DFT results

LuZn2 (Imma) by PBEsol => volume 18.1 Å³/atom
Ag2Al2Y (Cmme), Al-site In (InAl) (5-fold site), 1 in 12 by PBEsol => substitution energy 0.36 eV
Al2Cu4Ti3 (P-3m1) by PBEsol => bulk modulus 141 GPa
CSSc4Se2 (Cmmm) by PBEsol => longitudinal speed of sound in a polycrystal 6.529 km/s, transverse speed of sound in a polycrystal 3.852 km/s, elastic Debye temperature 490.8 K
BaPPd (I41md) by TM => theoretical band gap 0.00 eV
C2GeSi13 (Cm) by GFN1-xTB (tight binding) => density of states within about 0.4 eV of the Fermi level 0.187 states/eV per atom
(010) BaInZn surface (C2/m), 5.0 Å film by PBEsol => density of states within about 0.2 eV of the Fermi level 0.862 states/eV per atom
AlSb2Y6 (P-62m), neutral Y vacancy (VY) (11-fold site), 27-atom cell, from the pure elements by r²SCAN+SOC (remark: doubtful: it includes the strain energy of another functional's geometry) => defect formation energy 1.79 eV
(001) LaO3Sc surface (P21/m), 19.2 Å film by r²SCAN => electron affinity 1.56 eV
Ga3Al5P8 (Amm2), neutral P vacancy (site 6 of 6), 32-atom cell by r²SCAN (remark: doubtful) => net spin moment of the cell 1 μB
Nb4SSe7 (P3m1) by MACE-MPA-0 (machine-learned potential) (remark: doubtful: it includes the strain energy of another functional's geometry) => energy of formation -0.84 eV/atom
Bi2In2Sb2Te9, sheet by vdW-DF-cx => ionization energy 5.13 eV
Fe4HfTa (F-43m), neutral Ta-on-Fe antisite (TaFe), 24-atom cell by PBEsol => density of states within about 0.4 eV of the Fermi level 1.134 states/eV per atom, spin polarisation near the Fermi level -14.37 %, net spin moment of the cell 18.55 μB, largest spin moment on one atom 1.507 μB
Hf2S7SeSn2 (Pm), neutral S vacancy (VS) (site 6 of 7), 24-atom cell by HSE06+D3(BJ) => theoretical widest gap near the Fermi level 0.793 eV, theoretical gap between filled and empty levels 0.793 eV
Ga6LaY2 (R-3m) by PBEsol => theoretical band gap 0.00 eV
AsLa2O2SbZn2 (P4mm), Zn-site Al (AlZn), 1 in 8 by PET-OMAD-S (machine-learned potential) => substitution energy 0.22 eV
AgS3Ta (Cmcm), Ag-site Au (AuAg), 1 in 6 by HSE06 (remark: doubtful: it includes the strain energy of another functional's geometry) => substitution energy 0.32 eV
(11-20) CGaHf2 surface (P63/mmc), 8.1 Å film by HSE06 => theoretical band gap 0.00 eV
AgLaSeTe (R-3m) by r²SCAN => hole mass (harmonic mean over directions) 0.767 m_e
(110) Hf2InZn surface (P4/mmm), 10.7 Å film by LDA => surface energy 1.75 J/m2
(001) MgRh4Se8 surface (F-43m), 5.2 Å film by r²SCAN => theoretical band gap 0.00 eV
wurtz-stannite Cu2MgS4Si, Cu-site Hf (HfCu), 1 in 8 by r²SCANh => theoretical widest gap near the Fermi level 1.211 eV, theoretical gap between filled and empty levels 1.211 eV, net spin moment of the cell 1 μB; vs measured: undoped Cu2MgS4Si (orthorhombic, Pmn21): band gap 3.2 eV
Ca6O8Ti (Fm-3m), neutral interstitial Cu atom (Cu_i), 30-atom cell, from the pure elements by PBEsol => defect formation energy 2.89 eV
alpha′-Ag3In, Ag-site Y (YAg), 1 in 24 by r²SCAN => density of states within about 0.4 eV of the Fermi level 0.319 states/eV per atom